First-principles data

InMo6As [Pm-3, No. 200], Hg replacing In (Hg(In)), 1 in 4 by DFT-PBEsol -> substitution energy 0.5 eV
HgK4P2 [R-3m, No. 166], Ba replacing K (Ba(K)) (10-fold site), 1 in 16 by PBE+D3(BJ) (remark: doubtful: it includes the strain energy of another functional's geometry) -> substitution energy -0.4 eV
PbZrBa2O6 [Fm-3m, No. 225], Sr replacing Ba (Sr(Ba)), 1 in 8 by vdW-DF-C09 (remark: doubtful: it includes the strain energy of another functional's geometry) -> substitution energy 0.5 eV
ordered Si0.5Ge0.25Sn0.25 [P3m1, No. 156], Bi replacing Sn (Bi(Sn)) (site 2 of 2), 1 in 8 by PET-OMAD-S (machine-learned potential) -> substitution energy 0.8 eV
AgCr2Te4 [I41/amd, No. 141], Bi replacing Ag (Bi(Ag)), 1 in 4 by SevenNet-l3i5 (machine-learned potential) -> substitution energy 0.4 eV
TaWTe4 [P-6m2], Sb substituting for W, 1 in 4 by rev-vdW-DF2 -> substitution energy 2.3 eV
sodium zinc antimonide [P4/nmm, No. 129], Ga replacing Zn (Ga(Zn)), 1 in 8 by DFT-r2SCAN -> substitution energy 0.3 eV
Nb3B2 [P4/mbm, No. 127], P replacing B (P(B)), 1 in 12 by MACE-MPA-0 (machine-learned potential) -> substitution energy -0.4 eV
ordered Sc0.75In0.25N [Cmmm, No. 65], Al replacing In (Al(In)), 1 in 4 by PET-MAD-S 1.6 (machine-learned potential) -> substitution energy -2.4 eV
ordered PbS0.25Se0.25Te0.5 [R3m, No. 160], As replacing S (As(S)), 1 in 4 by DFT-r2SCAN (remark: doubtful: it includes the strain energy of another functional's geometry) -> substitution energy 1.7 eV
ditantalum pentoxide [Cmmm, No. 65], N replacing O (N(O)) (site 1 of 3), 1 in 20 by SevenNet-l3i5 (machine-learned potential) -> substitution energy 5.1 eV
VTa2C3 [C2/m, No. 12], Mo replacing Ta (Mo(Ta)), 1 in 10 by DFT-PBEsol -> substitution energy 1.3 eV
Ga3Al2P3As2 [Cm], Ge substituting for Al (next to 1 As and 3 P), 1 in 6 by PET-OMat-S (machine-learned potential) -> substitution energy 1.5 eV
θ-tantalum(III) nitride, Hf replacing Ta (Hf(Ta)), 1 in 18 by SevenNet-0 (machine-learned potential) -> substitution energy -1.0 eV
BCT-zinc monoxide, P replacing O (P(O)), 1 in 16 by DFT-r2SCAN (remark: doubtful: it includes the strain energy of another functional's geometry) -> substitution energy 5.0 eV
OsO2 [P42/mnm], V substituting for Os, 1 in 8 by revPBE (remark: doubtful: it includes the strain energy of another functional's geometry) -> substitution energy -3.9 eV
Al2Cu [Immm], Sn substituting for Al, 1 in 18 by DFT-PBEsol -> substitution energy 0.9 eV
Mn2LaSi2 [I4/mmm, No. 139], As replacing Si (As(Si)), 1 in 10 by PET-OMat-S (machine-learned potential) -> substitution energy -0.4 eV
aluminium arsenide, Cd replacing Al (Cd(Al)), 1 in 27 by WC (remark: doubtful: it includes the strain energy of another functional's geometry) -> substitution energy 1.6 eV
MoReO6 [P4mm, No. 99], vanadium replacing Mo, 1 in 4 by PET-MAD-S 1.6 (machine-learned potential) -> substitution energy -0.8 eV
B2 NiAl [Pm-3m], Hg substituting for Al, 1 in 16 by DFT-PBE -> substitution energy 2.3 eV
Cu3Au-type Cu3Pd, Zn replacing Pd (Zn(Pd)), 1 in 8 by DFT-PBE -> substitution energy 0.0 eV
PtBaSi3 [I4mm, No. 107], Rb replacing Ba (Rb(Ba)), 1 in 5 by DFT (LDA) (remark: doubtful: it includes the strain energy of another functional's geometry) -> substitution energy 2.2 eV
tetratantalum hafnium pentacarbide [R-3m, No. 166], Ti replacing Hf (Ti(Hf)), 1 in 4 by DFT-r2SCAN -> substitution energy 0.2 eV